DFT-LDA run on ordered Hf0.2Zr0.8 in #187, Y substituting for Hf, x_Y = 25% finished: average DOS within approximately ±0.4 eV of the Fermi level = 1.168 states/eV per atom
optB88-vdW run on TaMoS4 in #187, neutral S vacancy (next to 3 Ta), 24-atom host supercell finished: average DOS within approximately ±0.4 eV of the Fermi level = 0.260 states/eV per atom
PW91 run on Co2NiSi6 in #164 finished: average DOS within approximately ±0.4 eV of the Fermi level = 0.234 states/eV per atom
DFT (PBE) run on Ti2CN in #166 finished: average DOS within approximately ±0.4 eV of the Fermi level = 0.319 states/eV per atom